First-principles data

According to DFT-PBEsol, a (0 1 0) slab of Al$_3$As$_2$Sb (space group Imm2) (slab thickness = 12.4 Å) has a specific surface energy of 0.80 J m-2. According to DFT-PBE, the (001) surface of SnS2 (space group Fd-3m) (10.5 Å film) has a specific surface energy of 0.29 J m-2. According to r²SCAN+D3(BJ)-ATM, a (1 1 0) slab of LaIrP (space group I4$_1$md) (slab thickness = 7.3 Å) (remark: doubtful: it includes the strain energy of another functional's geometry) has a specific surface energy of 1.34 J m-2. At the DFT-PBE level, a (1 0 0) slab of ε-Au$_3$In (slab thickness = 4.7 Å) (remark: doubtful: it includes the strain energy of another functional's geometry) shows a specific surface energy of 0.70 J m-2. According to MACE-MPA-0 (machine-learned potential), a (1 0 0) slab of Co$_3$NiSi$_4$ (space group P2$_1$) (slab thickness = 8.9 Å) has a specific surface energy of 2.23 J m-2. According to PET-OMAD-S (machine-learned potential), a (1 1 0) slab of B2 ScRu (slab thickness = 11.2 Å) has a specific surface energy of 2.01 J m-2. At the PW91 level, a (11$\bar{2}$0) slab of CaCdGeP$_2$ (space group P6$_3$mc) (slab thickness = 7.9 Å) (remark: doubtful: it includes the strain energy of another functional's geometry) shows a specific surface energy of 0.60 J m-2. At the PET-MAD-S 1.6 (machine-learned potential) level, a (11$\bar{2}$0) slab of Sn$_2$GeSeTe$_2$ (space group P3m1) (slab thickness = 4.3 Å) shows a specific surface energy of 0.19 J m-2. According to MACE-MPA-0+D3(BJ) (machine-learned potential), a (11$\bar{2}$0) slab of CdHgSe$_2$ (space group P3m1) (slab thickness = 4.4 Å) has a specific surface energy of 0.31 J m-2. At the PET-OMAD-S (machine-learned potential) level, a (0 0 1) slab of GeSiO$_4$ (space group P2$_1$) (slab thickness = 14.1 Å) shows a specific surface energy of 1.55 J m-2. At the PET-OMAD-S (machine-learned potential) level, a (10$\bar{1}$0) slab of Hf$_2$S (space group P6$_3$/mmc) (slab thickness = 8.8 Å) shows a specific surface energy of 1.97 J m-2. According to DFT-PBEsol, the (100) surface of MnP (space group Pnma) (5.2 Å film) has a specific surface energy of 2.84 J m-2. According to DFT-PBE, a (11$\bar{2}$0) slab of AlGaN$_2$ (space group P3m1) (slab thickness = 7.9 Å) has a specific surface energy of 1.91 J m-2. According to MACE-MPA-0 (machine-learned potential), the (11-20) surface of AuAg (space group P-6m2) (5.8 Å film) has a specific surface energy of 0.80 J m-2. According to DFT-PBEsol, a (0 1 0) slab of AgTlSe (space group Pnma) (slab thickness = 6.9 Å) has a specific surface energy of 0.32 J m-2. According to MACE-MPA-0 (machine-learned potential), a (11$\bar{2}$0) slab of MgCdZnO$_3$ (space group P3m1) (slab thickness = 8.4 Å) has a specific surface energy of 0.83 J m-2.